{"compound": "Nb5Pd2", "space_group": "I4/mmm", "method": "r2SCAN", "ρ × λ (worst axis) [×10⁻¹⁶ Ω m²]": 19.3}
{"compound": "monoclinic Fr5Br2Cl3", "space_group": "C2/m, No. 12", "method": "r2SCAN+rVV10", "average Bader volume of Fr [Å³]": 45.0, "average Bader volume of Br [Å³]": 48.2, "average Bader volume of Cl [Å³]": 39.1}
{"compound": "trigonal Ti8Si2C3N3", "space_group": "P-3m1, No. 164", "method": "r2SCAN", "DOS at the Fermi level [per eV per atom]": 0.31}
{"compound": "cubic Rb3P6N11", "space_group": "P4_132, No. 213", "method": "r2SCAN shifted to the HSE06 gap", "long-wavelength refractive index": 1.83, "high-frequency dielectric constant": 3.36, "589 nm refractive index": 1.86, "Abbe value": 48, "direct absorption edge (α = 1 μm⁻¹) [eV]": 5.89, "computed absorption edge offset above E_g [eV]": 0.57}
{"compound": "CaLaCuGaO5", "space_group": "Cm", "method": "r2SCAN shifted to the HSE06 gap", "direct absorption edge (α = 1 μm⁻¹) [eV]": 3.65, "computed absorption edge offset above E_g [eV]": 0.53, "direct absorption edge (α = 10 μm⁻¹) [eV]": 3.74, "coefficient of direct absorption for 589 nm light [per μm]": 0.00, "maximum theoretical PV efficiency for a 0.5-micrometer-thick absorber (direct absorption only) [%]": 0.6}
{"compound": "Ag2CuTe2S6", "space_group": "C2/m", "method": "r2SCAN", "Cu-projected spin moment magnitude from a calculation with spin-orbit coupling [Bohr magnetons]": 0.23}
{"compound": "rhombohedral Ti-Co-Sn compound Ti4Co7Sn6", "space_group": "R-3m, No. 166", "method": "r2SCAN", "number of electrons in occupied 5p states per Sn atom": 3.1, "mean energy of the filled tin 5p states measured from the Fermi level [eV]": -3.63}
{"compound": "C13H13N3O3", "space_group": "P-1", "method": "r2SCAN+rVV10", "electron band mass [m0]": 8.50}